Calculated properties

Zr2Ta3Ge4 (space group P21/c, monoclinic); GGA-PBEsol (remark: without LO-TO splitting); highest phonon wavenumber at q = 0 (without LO–TO splitting): 288 1/cm
ordered CuIn0.5Al0.5S2 (space group I-42m, tetragonal); PET-MAD-S 1.6 (machine-learned potential) (remark: without LO-TO splitting); highest phonon wavenumber at q = 0 (without LO–TO splitting): 441 1/cm
ZrPd7As2 (space group I4/mmm, tetragonal); PET-OMat-S (machine-learned potential) (remark: without LO-TO splitting); highest phonon wavenumber at q = 0 (without LO–TO splitting): 204 1/cm
AlPSiS (space group P3m1, trigonal); rVV10 (remark: without LO-TO splitting); highest phonon wavenumber at q = 0 (without LO–TO splitting): 509 1/cm
Sr2PtAl (space group R3m, rhombohedral); GGA-PBEsol (remark: without LO-TO splitting); highest phonon wavenumber at q = 0 (without LO–TO splitting): 305 1/cm
CsLiCd3O4 (space group Cm, monoclinic); GGA-PBEsol (remark: without LO-TO splitting); highest phonon wavenumber at q = 0 (without LO–TO splitting): 497 1/cm
Ga2GeSe (space group I-42d, tetragonal); GGA-PBEsol (remark: without LO-TO splitting); highest phonon wavenumber at q = 0 (without LO–TO splitting): 289 1/cm
Zr6CN2 (space group P-31m, trigonal); GGA-PBEsol (remark: without LO-TO splitting); highest phonon wavenumber at q = 0 (without LO–TO splitting): 577 1/cm
Fe5PtPd4 (space group P4/mmm, tetragonal); EAM (force field) (remark: without LO-TO splitting); highest phonon wavenumber at q = 0 (without LO–TO splitting): 242 1/cm
YSiO (space group R-3m); MACE-MPA-0 (machine-learned potential) (remark: without LO-TO splitting); highest phonon wavenumber at q = 0 (without LO–TO splitting): 361 1/cm
NiAgCu2In2 (space group P3m1, trigonal); PET-OMat-S (machine-learned potential) (remark: without LO-TO splitting); highest phonon wavenumber at q = 0 (without LO–TO splitting): 182 1/cm
HfNbSn (space group I4/mmm, tetragonal); GGA-PBEsol (remark: without LO-TO splitting); highest phonon wavenumber at q = 0 (without LO–TO splitting): 247 1/cm
Fe5Al6 (space group Immm, orthorhombic); PET-OMat-S (machine-learned potential) (remark: without LO-TO splitting); highest phonon wavenumber at q = 0 (without LO–TO splitting): 413 1/cm
MnNiN2 (space group I-42d); MACE-MPA-0 (machine-learned potential) (remark: without LO-TO splitting); highest phonon wavenumber at q = 0 (without LO–TO splitting): 378 1/cm
V7Pt (space group I4/mmm, tetragonal); MACE-MPA-0 (machine-learned potential) (remark: without LO-TO splitting); highest phonon wavenumber at q = 0 (without LO–TO splitting): 272 1/cm
PtAu4Cu5 (space group P4/mmm, tetragonal); GGA-PBEsol (remark: without LO-TO splitting); highest phonon wavenumber at q = 0 (without LO–TO splitting): 223 1/cm
BaZnIn (space group C2/m, monoclinic); GGA-PBEsol (remark: without LO-TO splitting); highest phonon wavenumber at q = 0 (without LO–TO splitting): 139 1/cm
AuSnSb (space group P213, cubic); PET-OMat-S (machine-learned potential) (remark: without LO-TO splitting); highest phonon wavenumber at q = 0 (without LO–TO splitting): 147 1/cm
Pt5Zn2Al (space group Pbam, orthorhombic); GGA-PBEsol (remark: without LO-TO splitting); highest phonon wavenumber at q = 0 (without LO–TO splitting): 338 1/cm
PtSnS (space group Pca21, orthorhombic); SevenNet-0 (machine-learned potential) (remark: without LO-TO splitting); highest phonon wavenumber at q = 0 (without LO–TO splitting): 283 1/cm
InGeI3 (space group Cmcm); GGA-PBEsol (remark: without LO-TO splitting); highest phonon wavenumber at q = 0 (without LO–TO splitting): 140 1/cm
TiW4 (space group I4/m, tetragonal); PET-MAD-S 1.6 (machine-learned potential) (remark: without LO-TO splitting); highest phonon wavenumber at q = 0 (without LO–TO splitting): 269 1/cm
TiPSe (space group Immm, orthorhombic); PET-OMAD-S (machine-learned potential) (remark: without LO-TO splitting); highest phonon wavenumber at q = 0 (without LO–TO splitting): 361 1/cm
ScHfCu (space group I4mm, tetragonal); PET-MAD-S 1.6 (machine-learned potential) (remark: without LO-TO splitting); highest phonon wavenumber at q = 0 (without LO–TO splitting): 202 1/cm
BaRhIrSn2 (space group P4/nmm, tetragonal); SevenNet-0 (machine-learned potential) (remark: without LO-TO splitting); highest phonon wavenumber at q = 0 (without LO–TO splitting): 156 1/cm
V3W3Ge2 (space group R32); GGA-PBEsol (remark: without LO-TO splitting); highest phonon wavenumber at q = 0 (without LO–TO splitting): 338 1/cm
FeGaAl (space group I4mm, tetragonal); GGA-PBEsol (remark: without LO-TO splitting); highest phonon wavenumber at q = 0 (without LO–TO splitting): 380 1/cm
Y3PdAl5 (space group P-62m, hexagonal); GGA-PBEsol (remark: without LO-TO splitting); highest phonon wavenumber at q = 0 (without LO–TO splitting): 316 1/cm
Ge3Si6C (space group R3m, rhombohedral); r²SCAN (remark: without LO-TO splitting); highest phonon wavenumber at q = 0 (without LO–TO splitting): 732 1/cm
In5GaP6 (space group C2); SevenNet-0 (machine-learned potential) (remark: without LO-TO splitting); highest phonon wavenumber at q = 0 (without LO–TO splitting): 337 1/cm
HgZn2SSe2 (space group Imm2); GGA-PBEsol (remark: without LO-TO splitting); highest phonon wavenumber at q = 0 (without LO–TO splitting): 275 1/cm
AgBiF4 (space group I41md, tetragonal); r²SCAN (remark: without LO-TO splitting); highest phonon wavenumber at q = 0 (without LO–TO splitting): 473 1/cm